compound & symmetry & method & result \\
\hline
K2ThBr8 & C2/m & r²SCAN+rVV10 shifted to the HSE06 gap & Abbe number V_d 12 \\
Sc2IrO6 & P42/mnm & DFT-r2SCAN & principal EFG component V_zz at the Ir site -1.82 ×10²¹ V/m²; EFG asymmetry parameter η at the Ir site 0.11 \\